First-principles data

Ir3Co in Imm2, ↑↑↓ spin order / OFR2 / net magnetic moment μ: 0.2 μB/atom
Ni2Ir4GaAl in P4/mmm / PBEsol / net magnetic moment μ: 0.3 μB/atom